Calculated properties

bare cubic TaN(100), distorted, MoO2Br2 adsorbed, 1.54 nm² cell by transition-state theory on rev-vdW-DF2//r²SCAN+rVV10 (remark: not checked against measurements; its electronic state is in doubt; the ideal slab's distortion is peculiar to this cell) -> Arrhenius activation energy of molecular desorption (250 °C) 5.70 eV, log10 of the rate constant of molecular desorption in s⁻¹ (150 °C) -48.5, log10 of the rate constant of molecular desorption in s⁻¹ (250 °C) -35.4, log10 of the rate constant of molecular desorption in s⁻¹ (350 °C) -26.6, log10 of the rate constant of molecular desorption in s⁻¹ (450 °C) -20.3
amorphous SiO2 film surface with an areal OH density of 4.1/nm², reaction O-[C3H9Si]* + CoCp(CO)2 → O-Co(CO)2* + [C3H9Si]C5H5 (CoCp(CO)2 = dicarbonyl(cyclopentadienyl)cobalt) at a full inhibitor layer of (dimethylamino)trimethylsilane (bound by SiMe3(NMe2) + H* → SiC3H9* + C2H7N; 2.8 per nm²), less one molecule per cell,, 1.45 nm² cell, gas at 10 Pa by transition-state theory on optB88-vdW//r²SCAN+rVV10 (remark: not checked against measurements; from a constrained structure, not a true saddle; one patch of a glass that a learned potential made; the slab has a lower form; with estimated vibrations) -> log10 of the rate constant of the reaction from the adsorbed state in s⁻¹ (250 °C) -26.8
amorphous MoO3 with 4.1 OH/nm² (model of the native oxide on Mo), reaction Ru(EtCp)2 → C14H17Ru* + H* (by C-H scission, and then H2O leaves to the gas; Ru(EtCp)2 = bis(ethylcyclopentadienyl)ruthenium) at a full inhibitor layer of butanethiol (bound by BuSH + OH* → C4H9S* + H2O; 4.1 per nm²), less one molecule per cell,, 1.46 nm² cell by optB88-vdW//r²SCAN+rVV10 (remark: not checked against measurements; one patch of a glass that a learned potential made) -> transition-state energy (relative to the separated reactants) 0.67 eV, activation barrier (from the adsorbed state) 2.05 eV, shift of the transition-state energy by the inhibitor (inhibited less uninhibited surface, each at its best site) 0.79 eV, reaction energy (from the separated reactants to the adsorbed products) -0.27 eV, reaction energy (from the separated reactants to the separated products) 1.27 eV
1 ML H(fcc)/Co(0001), reaction Ru(tmm)(CO)3 → Ru(tmm)(CO)2* + CO* (Ru(tmm)(CO)3 = tricarbonyl(trimethylenemethane)ruthenium), 0.84 nm² cell, gas at 10 Pa by transition-state theory on rev-vdW-DF2//r²SCAN+rVV10 (remark: this method missed its lab check on sticking probabilities; a by-product's leaving isn't counted; a lower path may exist; another reaction may be faster; the product can fall back, so it assumes a further step that takes 1 s) -> log10 of the net rate per site in s⁻¹, ignoring competing reactions (150 °C) -23.3, log10 of the net rate per site in s⁻¹, ignoring competing reactions (250 °C) -19.2, log10 of the net rate per site in s⁻¹, ignoring competing reactions (350 °C) -17.0, log10 of the net rate per site in s⁻¹, ignoring competing reactions (450 °C) -16.0
amorphous HfO2 with 6.7 OH per nm², reaction O-H* + Hf(OiPr)4 → O-Hf(OiPr)3* + iPrOH (Hf(OiPr)4 = tetraisopropoxohafnium) at a full inhibitor layer of aniline (bound by aniline + OH* → C6H6N* + H2O; 4.2 per nm²), 1.19 nm² cell, gas at 10 Pa by transition-state theory on optB88-vdW//r²SCAN+rVV10 (remark: not checked against measurements; a surface atom is drawn up, over an unknown barrier; an unconfirmed saddle; crowded by its periodic images; one patch of a glass that a learned potential made; with estimated vibrations) -> log10 of the rate constant of the reaction from the adsorbed state in s⁻¹ (250 °C) -3.1
bare Ru(0001), reaction Ru(tmm)(CO)3 → Ru(tmm)(CO)2* + CO* (Ru(tmm)(CO)3 = tricarbonyl(trimethylenemethane)ruthenium) at a full inhibitor layer of FC6H4NH2 (bound by FC6H4NH2 → C6H5NF* + ½ H2; 2.5 per nm²), less one molecule per cell,, 1.57 nm² cell, gas at 10 Pa by transition-state theory on r²SCAN+rVV10 (remark: not checked against measurements; from a constrained structure, not a true saddle; the top may be a constrained point on the way into the layer; with estimated vibrations) -> log10 of the net rate per site in s⁻¹, ignoring competing reactions (150 °C) 2.6, log10 of the net rate per site in s⁻¹, ignoring competing reactions (250 °C) 1.9, log10 of the net rate per site in s⁻¹, ignoring competing reactions (350 °C) 1.5
amorphous WO3 with 4.1 OH per nm² (a model of tungsten's native oxide), carrying the product of O-H* + Ru(cymene)(chd) → O-Ru(chd)(cymene·H)*, reaction Ru(chd)(cymene·H)* + H2 → Ru(cymene·H)(H2)* + chd, 1.46 nm² cell, gas at 10 Pa by transition-state theory on HSE06-D3(BJ)//r²SCAN+rVV10 (remark: not checked against measurements; a higher saddle may lie on the way; a lower path may exist; an unconfirmed saddle; from a constrained structure, not a true saddle; one patch of a glass that a learned potential made; with estimated vibrations) -> log10 of the net rate per site in s⁻¹, ignoring competing reactions (150 °C) -8.1, log10 of the net rate per site in s⁻¹, ignoring competing reactions (250 °C) -5.8, log10 of the net rate per site in s⁻¹, ignoring competing reactions (350 °C) -4.2, log10 of the net rate per site in s⁻¹, ignoring competing reactions (450 °C) -3.0
AlN(0001), with NH2 on three in four of the top Al atoms and NH3 on the rest, carrying the product of Mo(cht)(CO)3 → Mo(cht)(CO)2* + CO, H2 adsorbed, 1.00 nm² cell, gas at 10 Pa by transition-state theory on HSE06-D3(BJ)//r²SCAN+rVV10 (remark: not checked against measurements; the polar slab has an unscreened field) -> log10 of the equilibrium fractional coverage by the intact molecule, ignoring reactions (250 °C) -7.0
bare W(110), TaCl5 adsorbed on a full inhibitor layer of aniline (bound by aniline → C6H6N* + ½ H2; 2.7 per nm²), 1.48 nm² cell by r²SCAN+rVV10 (remark: not checked against measurements) -> molecular adsorption energy (negative if bound) -1.31 eV
OH/H-terminated Si(100)-(2×1) (one of each per dimer, all OH on the same side of the dimer row), reaction O-H* + MoCl5 → O-MoCl4* + HCl, 1.18 nm² cell by optB88-vdW//r²SCAN+rVV10 (remark: r2SCAN+rVV10 missed its lab check on barriers; other bonds change too) -> transition-state energy (relative to the separated reactants) -1.02 eV
β-Si3N4(0001) with 6.0 OH and 6.0 NH per nm², carrying the product of O-H* + Ru(EtCp)(dmpd) → O-Ru(EtCp)* + Hdmpd, H2 adsorbed, 1.50 nm² cell by transition-state theory on rev-vdW-DF2//r²SCAN+rVV10 (remark: not checked against measurements; includes a rearrangement of the surface; the reference surface relaxed to a lower form; the slab has a lower form) -> Arrhenius activation energy of molecular desorption (250 °C) 0.44 eV, log10 of the rate constant of molecular desorption in s⁻¹ (150 °C) 10.0, log10 of the rate constant of molecular desorption in s⁻¹ (250 °C) 11.0, log10 of the rate constant of molecular desorption in s⁻¹ (350 °C) 11.7, log10 of the rate constant of molecular desorption in s⁻¹ (450 °C) 12.2
wurtzite CoO(0001) with 5.7 bridging OH per nm² (a model of cobalt's native oxide), carrying the product of Ru(dmbd)(CO)3 → Ru(dmbd)(CO)2* + CO, reaction Ru(dmbd)(CO)2* + H2 → Ru(dmbd)(CO)2(H2) (which leaves the surface), 1.40 nm² cell by rev-vdW-DF2//r²SCAN+rVV10 (remark: not checked against measurements; its electronic state is in doubt; other bonds change too; this method nearly closes the oxide's gap) -> reaction energy (from the separated reactants to the separated products) 1.29 eV, desorption energy of the gaseous product 0.97 eV
non-crystalline Al2O3 with an areal fluorine density of 7.2 atoms nm⁻², reaction Hf(NEtMe)4 → Hf(NEtMe)3* + NEtMe* (Hf(NEtMe)4 = tetrakis(ethylmethylamido)hafnium), 2.22 nm² cell by r²SCAN+rVV10 (remark: not checked against measurements; one patch of a glass that a learned potential made; the slab has a lower form) -> reaction energy (from the separated reactants to the adsorbed products, with the surface annealed) -4.00 eV
hydroxylated h-La2O3(0001) with 10.0 OH nm⁻², reaction O-H* + RuO4 → O-RuO3(OH)*, 1.20 nm² cell by HSE06-D3(BJ)//r²SCAN+rVV10 (remark: r2SCAN+rVV10 missed its lab check on barriers; the slab has a lower form; the surface has many forms, and lower ones may exist) -> transition-state energy (relative to the separated reactants) -0.20 eV
amorphous TiO2 at an OH density of 4.1 nm⁻², with the O-Ru(C5H5)(CO)2* product of RuCpEt(CO)2 + O-H* → O-Ru(C5H5)(CO)2* + C2H6, reaction Ru(C5H5)(CO)2* + H2 → RuH(C5H5)(CO)2* + H* (with that H on an atom that held the fragment), 1.46 nm² cell by rev-vdW-DF2//r²SCAN+rVV10 (remark: not checked against measurements; one patch of a glass that a learned potential made) -> activation barrier (from the adsorbed state) 1.29 eV, transition-state energy (relative to the separated reactants) 1.21 eV
clean TiN(100), MoCl5 adsorbed on a full inhibitor layer of acetone (bound by acetone → C3H5O* + ½ H2; 3.4 per nm²), 1.78 nm² cell by optB88-vdW//r²SCAN+rVV10 (remark: not checked against measurements) -> molecular adsorption energy (negative if bound) -2.37 eV